Calculated properties

At the rev-vdW-DF2//r²SCAN+rVV10 level, a neutral Bi atom on Si's site in clean Si(001)-2×1, calculated in a cell of four dimers (1.18 nm² cell) (remark: r2SCAN+rVV10 missed its lab check) shows a segregation energy from the ninth atomic layer to the top atomic layer (negative if favourable) of -2.21 eV, a segregation energy from the ninth atomic layer to the second atomic layer (negative if favourable) of -0.80 eV, a segregation energy from the ninth atomic layer to the third atomic layer (between the dimer rows) (negative if favourable) of -0.59 eV, a segregation energy from the ninth atomic layer to the fourth atomic layer (between the dimer rows) (negative if favourable) of -0.51 eV and a segregation energy from the ninth atomic layer to the sixth atomic layer (negative if favourable) of -0.22 eV.